Computed values

| formula | space group | method | result |
|---|---|---|---|
| La2Pt4SbAs3 | P-4m2 | r2SCAN | mean Bader charge on lanthanum atoms 1.68 e; mean Bader charge on platinum atoms -0.86 e; mean Bader charge on antimony atoms 0.39 e; mean Bader charge on arsenic atoms -0.10 e |
| BaAlRuO6 | P312 | r2SCAN | mean Bader charge on barium atoms 1.72 e; mean Bader charge on aluminum atoms 2.58 e; mean Bader charge on ruthenium atoms 2.37 e; mean Bader charge on oxygen atoms -1.11 e |